Simulation summary

HISS gives a C₃≡Si• centre near the nitrided SiO<sub>2</sub>/4H-SiC interfaces on the polar faces (0.7 Å into the 4H-SiC from interface 1, the Si face, (0001), of 4H-SiC against nitrided SiO2, total charge +1, reaction: Si-H + H on an anion → bare Si + H2) (remark: one path at one site in one model; the same calculation in HSE06 missed its lab check) an energy of the initial state relative to the neutral dangling bond alone, H2 in the gas and a hole at the valence edge of 4H-SiC of -3.16 eV, an energy of the transition state relative to the neutral dangling bond alone, H2 in the gas and a hole at the valence edge of 4H-SiC of -1.87 eV and an energy of the final state relative to the neutral dangling bond alone, H2 in the gas and a hole at the valence edge of 4H-SiC of -2.00 eV.